Within rev-vdW-DF2, a single Mg adatom on bare cubic TaN(100), distorted (remark: a soft, vacancy-free slab, unlike the real crystal) is found to have a nearest-neighbor N distance at the saddle point of the minimum-barrier hop of 2.87 Å, a saddle-point height over the outermost atom of the clean surface, lowest-energy hopping path of 2.05 Å, a q_Bader at the saddle point of the easiest hop of 0.57 e and an abs(m_s) of the adatom from Hirshfeld partitioning, saddle point of the lowest-barrier hop of 0.00 μ_B.